- KCuHfS3 (Cmcm), gap: HSE06, wavelength: 589, thickness: 500: r²SCAN with independent particles and HSE06's gap polarization anisotropy of the absorption onset 0.81 eV, abs. coeff. (589 nm) 1.89 per μm, photovoltaic efficiency limit for an absorber thickness of 500 nm 24.6 %, ion-clamped dielectric constant within the independent-particle approximation (IPA) 6.45
- CsSnSbTe3 (P21/m), gap: G0W0, wavelength: 589, thickness: 500: r²SCAN+rVV10 with independent particles and G0W0's gap polarization anisotropy of the absorption onset 0.55 eV, abs. coeff. (589 nm) 23.61 per μm, photovoltaic efficiency limit for an absorber thickness of 500 nm 30.9 %, ion-clamped dielectric constant within the independent-particle approximation (IPA) 11.76